Computed values

Compound & Space group & System & Theory & Result \\
\hline
tetragonal CFeMn2Sn & P4/mmm & P = 8 GPa & GGA-PBE & ΔV/V_0 -3.826 % \\
rhombohedral STeZn2 & R3m & biaxially strained by -0.8% in the (0001) plane & PET-OMAD-S (machine-learned potential) & E(ε) − E(0) 1.149 meV per atom; direction-averaged in-plane stress σ_ip (positive for tension) -0.933 GPa \\